* indium gallium oxide (amorphous, 2 In per 1 Ga), In atom (bonded to 6 O at 2.12 to 2.36 Å) (the higher in coupling of 2 such), sample 3, generated by quenching, no defect introduced: r²SCAN with semicore states (remark: such values missed their lab check, which had only other elements; a learned potential made the glass) C_Q (e²qQ/h) of ¹¹⁵In 206 MHz
* formation of 2 OH* from H<sub>2</sub>O<sub>2</sub>* on Rh(111) at a precoverage of 9.9 CO nm⁻², surface cell area 1.01 nm²: RPBE//rev-vdW-DF2 (remark: any barrier to entering the layer is left out) TS energy vs. gas-phase reactant 0.66 eV
* GaN, nearest-neighbor S<sub>N</sub>–V<sub>N</sub> pair, charge +1, spin 1/2, about C1 symmetry, nucleus: Ga with 2 N at 1.95 Å, 1 S at 2.34 Å and 1 Ga at 2.62 Å, 3.16 Å from the atom with the most spin: r²SCAN on HSE06 geometries ⁶⁹Ga quadrupolar coupling constant C<sub>Q</sub> 36.7 MHz, spin-up minus spin-down electron count in the atom's Voronoi cell 0.142 electrons
* Si, nearest-neighbor Au<sub>Si</sub>–Se<sub>Si</sub> pair, energetically preferred configuration in each charge state: HSE06 (remark: a charge isn't stable at this strain) defect level (0/-1) above E<sub>v</sub> with -2% biaxial strain in the (001) plane, in the energetically preferred orientation 0.962 eV, defect level (0/-1) above E<sub>v</sub> with +2% biaxial strain in the (001) plane, in the energetically preferred orientation 0.904 eV
* AlN, point defect C<sub>Al</sub>, net spin moment: 0 μB for charge +1, 1 μB for charge 0: HISS (remark: one vibration describes it poorly; from an extrapolated curve; such values missed their lab check) Huang–Rhys factor S for relaxation in charge state 0 from the geometry of charge state +1 71
* hexagonal Ti (space group P6<sub>3</sub>/mmc, #194), bound vacancy–argon pair, argon with 12 Ti in its first coordination shell: PBEsol on rescaled r²SCAN geometries (remark: not checked against measurements) E<sub>b</sub> of interstitial Ar to the vacancy (no ZPE, E<sub>b</sub> > 0 for attraction) 2.43 eV, trapping energy of interstitial argon at the vacancy (positive if trapping is favourable, including r2SCAN zero-point energy) 2.47 eV
* wurtzite BeO, point defect Ga<sub>Be</sub>, 1E20 defects/cc, defect charge -1, free-carrier scattering off: r²SCAN + T-matrix and Boltzmann transport (remark: this method missed its lab check on dopants that give free carriers; the defect's scattering is probably a little low) average inverse relaxation time for phonon-defect scattering at 3 THz 310 ns⁻¹, average inverse relaxation time for phonon-defect scattering at 4 THz 100 ns⁻¹, average inverse relaxation time for phonon-defect scattering at 6 THz 120 ns⁻¹, average inverse relaxation time for phonon-defect scattering at 8 THz 180 ns⁻¹, average inverse relaxation time for phonon-defect scattering at 12 THz 180 ns⁻¹, average inverse relaxation time for phonon-defect scattering at 16 THz 210 ns⁻¹
* cubic BAs (space group F-43m, #216), Li interstitial at the (111) coherent twin boundary, rotational twin, charge state +1: PBEsol on rescaled r²SCAN geometries (VASP) (remark: not checked against measurements; uncertain by about 0.005 eV from the potential step across the fault) minimum segregation energy over sites in the planar fault, for the side of the polar fault on which the defect has the lower energy, negative if bound to the fault 0.018 eV, minimum segregation energy over sites near the planar fault, for the side of the polar fault on which the defect has the lower energy, negative if bound to the fault -0.001 eV
* amorphous Ga-Zn oxide (Ga:Zn = 1:2), O atom (neighbours Zn at 1.90 Å (which has 4 O), Ga at 1.97 Å (5 O), Zn at 2.02 Å (4 O), Zn at 2.24 Å (4 O)), defect-free, quenched sample 2, 1 eV broadening, energy scale calibrated to ZnO's measured peak: r²SCAN with half a core hole (remark: not checked against measurements; a learned potential made the glass) O K-edge absorption cross section at the 1st of 2 peaks 1.21 Mb, O K-edge XAS intensity at the top of peak 2 of 2 (as a cross section) 0.59 Mb
* monoclinic Ga<sub>2</sub>O<sub>3</sub>, nearest-neighbor Al<sub>Ga</sub>–Be<sub>Ga</sub> pair, charge 0, spin 1/2, on the Ga site with 4 O at a mean 1.84 Å and the Ga site with 6 O at a mean 2.00 Å, about C1 symmetry, nucleus: O with 1 Be at 1.60 Å and 2 Ga at 1.83 to 1.94 Å, 2.7 Å from the atom with the most spin, the higher in isotropic coupling's size of 2 such: r²SCAN on HSE06 geometries nuclear quadrupole coupling constant of ¹⁷O 5.10 MHz, spin-up minus spin-down electron count in the atom's Voronoi cell 0.040 electrons
* vitreous Na<sub>2</sub>Si<sub>2</sub>O<sub>5</sub>, one H2O molecule, lowest-energy solute site in one amorphous cell, centred 0.79 Å from the nearest atom of the solute-free host, minimum solute–host separation r(H–O) = 1.51 Å: r²SCAN+rVV10 (remark: not checked against measurements; a learned potential made the glass; bonds of the glass change; for the intact gas, which may also react with the glass) solution energy E<sub>sol</sub> (gas-phase reference, negative = bound) -1.15 eV, ΔZPE of dissolution 0.11 eV
* AbA–BcB stacking of bilayer WSSe with its S-W-Se sheets in S-to-S contact, biaxially strained by +2%, stacking written from the bottom layer up, anion sites capitalized: rev-vdW-DF2 with spin-orbit coupling (remark: not checked against measurements) splitting between the two highest valence bands at K 84 meV, V<sub>top</sub> − V<sub>bottom</sub> (mean electrostatic potential at each layer's atoms) -77.8 mV
* gaseous NClBr2, name: dibromochloroamine: binary-encounter-Bethe (BEB) theory on Hartree-Fock orbitals with an ωB97M-V threshold (remark: this method missed its lab check) peak value of the total electron ionisation cross-section Q<sub>ion</sub> 12.3 Å²
* post-reaction complex of the ligand exchange RhF<sub>6</sub> + SiCl<sub>4</sub> → RhClF<sub>5</sub> + SiCl<sub>3</sub>F in the gas phase, S = 3/2: r²SCAN-D4//ωB97X-D3(BJ) (remark: not checked against measurements) 298 K enthalpy referenced to the isolated reactants -81.6 kJ mol⁻¹
* amorphous InGaZnO_x (In/Ga/Zn molar ratio 2/3/1), O atom (neighbours Ga at 1.84 Å (which has 4 O), Zn at 2.02 Å (4 O), In at 2.04 Å (5 O)), quenched sample no. 1, free of defects, convolved with a 1 eV broadening function, energies calibrated on the observed peak of ZnO: r²SCAN with half a core hole (remark: not checked against measurements; a learned potential made the glass) O K-edge absorption cross section at the 1st of 3 peaks 1.07 Mb, O K-edge XAS intensity at the top of peak 2 of 3 (as a cross section) 0.68 Mb, O K-edge XAS peak height (absolute cross section, 3rd of 3 peaks) 0.63 Mb
* clean (001)-oriented monoclinic HfO<sub>2</sub> surface, N atom (bonded to 2 C and Si, and to Hf of the surface) of intact adsorbed SiMe3(NMe2), at a coverage of 0.95/nm²: PBEsol ΔSCF on r²SCAN+rVV10 geometries (remark: not checked against measurements; the surface is metastable, as it has a lower form; a bond of the surface opens) shift in nitrogen 1s binding energy from its value for N bonded to 2 C and one Si in N,N-dimethyltrimethylsilylamine vapour 1.22 eV
* amorphous SiO<sub>2</sub> after drying, with 1.4 free OH/nm² and exposed, strained Si centers, N atom (bonded to 2 C and Zr) of intact adsorbed ZrCp(NMe2)3, at a coverage of 0.69/nm²: HSE06 ΔSCF on r²SCAN+rVV10 geometries (remark: not checked against measurements; one small patch, and a learned potential made the glass; the surface is metastable, as it has a lower form; partly dissociated, with a bond stretched by over 18%; at best metastable, as a reacted form is lower) ΔE<sub>B</sub>(N 1s) referenced to the mean of 3 N atoms bonded to 2 C and Zr in gas-phase CpZr(NMe2)3 1.70 eV
* amorphous In-Ga-Zn oxide (In:Ga:Zn = 1:4:1), In atom (neighbours O at 2.12, 2.12, 2.50, 2.58 and 2.65 Å; H at 2.02 Å; nearest metal Ga at 3.03 Å; 1.86 Å from the defect) with the most spin in its sphere at an O vacancy holding one H (charge 0; as H on metal; the missing O was bonded to 1 In, 1 Ga and 1 Zn; nearest metals In at 1.9 Å, Ga at 1.9 Å, Zn at 2.3 Å, Ga at 3.5 Å and Ga at 3.7 Å): LAK on r²SCAN geometries (remark: a learned potential made the glass; it may ionize in a larger cell; this form is never the stable one in HSE06) spin-up minus spin-down s-electron count in the atomic PAW sphere 0.189 electrons, p-electron spin moment of the atom within its PAW sphere 0.040 electrons, n<sub>d</sub>↑ − n<sub>d</sub>↓ in the atom's PAW sphere -0.006 electrons
* product complex of the gas-phase ligand exchange Ni(dmap)2 + Si2H6 → NiH(dmap) + CH3N(CH3)CH2CH(CH3)OSiH2SiH3, singlet; dmap: 1-dimethylamino-2-propoxide: ωB97M-V//ωB97X-D3(BJ) (remark: not checked against measurements) 298 K enthalpy referenced to the isolated reactants -25.5 kJ mol⁻¹
* homogeneous gas reaction RhH(CO)<sub>4</sub> + Br → Rh(CO)<sub>4</sub> + HBr (abstraction by Br): ωB97X-D3(BJ) doublet TS entropy relative to isolated reactants (T = 298 K, p = 1 bar) -102.4 J/(mol K), zero-point energy correction to the activation enthalpy from separated reactants (doublet pathway) -7.8 kJ mol⁻¹
* one chlorine atom introduced into the amorphous Ir<sub>45</sub>Ta<sub>55</sub> structure, mean across supercells, equilibrium occupancy θ = 0.5 at the most stable site, ideal Cl<sub>2</sub> gas: r2SCAN (remark: not checked against measurements; the glass itself settled at a site, which makes this unsure; a most stable site has a host atom moved to another place, and a lower one may have been missed; a site's energy may be too low, if the glass itself settled; a learned potential made the glass) log10 of the gas pressure in bar at 25 °C 35.0, log10 of the gas pressure in bar at 100 °C 29.9, log10 of the gas pressure in bar at 400 °C 20.7
* hexagonal GeO<sub>2</sub>, point defect Mn<sub>Ge</sub>: r2SCAN local magnetic moment on the Mn atom in charge state 0, within its PAW sphere 2.67 μ_B, local magnetic moment on the Mn atom in charge state -1, within its PAW sphere 3.59 μ_B
* clean rutile TiO<sub>2</sub>(110), C atom (in C5H7O2; bonded to H and 2 C) of reacted acetylacetone (enol) (split into C5H7O2 (on Ti) and H (on O)), at a coverage of 0.87/nm²: r²SCAN+rVV10 (remark: other products may be lower) C-H bond distance 1.08 Å, C–C bond length 1.40 Å, perpendicular height above the outermost heavy atom of the adsorbate-free substrate 2.2 Å
* Ge(111), with one H on each top Ge atom, etch step (*Ge)3Ge(OCH3) + H2O(g) → (*Ge)2Ge(OCH3)(OH) + *GeH (H2O breaking the Ge-Ge back bond), 1.25 nm² cell: r²SCAN+rVV10 length of the newly formed Ge–O bond in the product 1.81 Å, length of the newly formed Ge–H bond in the product 1.54 Å
* bixbyite In2O3 (space group Ia-3), Hf on In's site next to Mg on In's site, in its lowest form at each charge: HSE06 (remark: not checked against measurements) relaxation volume of the defect with charge 0 -5.8 Å³, lower bound over defect orientations of the formation energy change per unit tensile biaxial strain in the (001) plane, defect charge 0 59 meV/%, largest (most positive or least negative) strain derivative of the formation energy among defect orientations, (001) biaxial tension, q = 0 69 meV/%, rate of change of the formation energy with uniaxial-stress tensile strain along [110], q = 0, lowest value over orientations 16 meV/%, strain derivative of the defect formation energy for uniaxial stress along [110] (tensile strain positive), charge state 0, maximum over defect orientations 27 meV/%
* Li+Hf co-substituted AlN in the zinc blende structure (cation site fractions: Li 4.17%, Hf 8.33%), σ = 0, single SQS configuration, Al<sub>42</sub>Hf<sub>4</sub>Li<sub>2</sub>N<sub>48</sub>: HSE06 on r²SCAN+rVV10 geometries (remark: not checked against measurements) VBM relative to wurtzite, aligned at the anions 0.17 eV, ΔE<sub>c</sub> relative to wurtzite (anion-aligned) -1.50 eV
* Ni2Si (space group Pnma), Co2Si-type structure, axes b < a < c, in tension along [001], other stresses relaxed: PBEsol (remark: the same calculation in r2SCAN missed its lab check) ideal tensile strength (ITS, first local maximum in true stress) 14.4 GPa
* the aqueous oxidation of the Si-H bond of Si(SiH3)(OH)2-H (a cluster model of silicon) by peracetic acid with HF, 3 further explicit waters, etchant at 1 mol/L, its parts already together, multistep oxidation: PBE0-D3(BJ)/SMD//B3LYP-D4 (remark: this method missed its lab check) relative Gibbs energy of the pre-reactive complex (25 °C, separated reactants as zero) 7.7 kJ mol⁻¹, relative Gibbs free energy of TS1 (Si-O bond forming and 3 H transfers, 25 °C, separated reactants set to zero) 56.1 kJ mol⁻¹, Gibbs free energy of the intermediate (adduct) relative to the separated reactants at 25 °C 44.9 kJ mol⁻¹, ΔG(TS2) relative to separated reactants at 25 °C, H–O forms, Si–H breaks, O–O breaks and 4 H transfers 81.3 kJ mol⁻¹, relative Gibbs energy of the post-reaction complex (25 °C, separated reactants as zero) -459.3 kJ mol⁻¹
* Pt adsorbed on free-standing monolayer 1T-PtS<sub>2</sub>: r²SCAN+rVV10 (remark: such values missed their lab check) trap level E<sub>t</sub> − E<sub>v</sub> (+/0) 0.32 eV, trap depth E<sub>c</sub> − E<sub>t</sub> (+/0) 1.75 eV, CTL (+1/0) w.r.t. vacuum -6.36 eV, trap level E<sub>t</sub> − E<sub>v</sub> (0/-) 2.10 eV, trap depth E<sub>c</sub> − E<sub>t</sub> (0/-) -0.04 eV, CTL (0/-1) w.r.t. vacuum -4.58 eV
* hexagonal TaB<sub>2</sub> (space group P6/mmm, #191), point defect Mg<sub>i</sub>: r2SCAN (remark: not checked against measurements; the ideal crystal is unstable in this method; it pushes an atom of B off its site) heat of solution of Mg from bulk magnesium 9.70 eV
* amorphous InGaZnO<sub>4</sub> with a surface OH density of 6.9 nm⁻², band of the symmetric C-H stretch of CH2 bonded to C and N (2 modes per cell) at the reacting site before the step O-H* + O-SiH2(NEt2)* → (O)2SiH2* + HNEt2 (earlier: SiH2(NEt2)2 binds at O-H and loses NEt2 as HNEt2), cell area 1.2 nm²: PBEsol (remark: such values missed their lab check in r2SCAN+rVV10; one small patch, and a learned potential made the glass) intensity-weighted band center in the harmonic approximation 2916 cm⁻¹
* h-BN, nearest-neighbor B<sub>N</sub>–N<sub>B</sub> pair, at the measured lattice, charge +1, spin 1/2, about Cs symmetry, nucleus: B with 3 N at 1.37 to 1.45 Å, 1.45 Å from the atom with the most spin: r²SCAN on HSE06 geometries nuclear quadrupole coupling constant of ¹¹B 3.75 MHz, spin-up minus spin-down electron count in the atom's Voronoi cell 0.012 electrons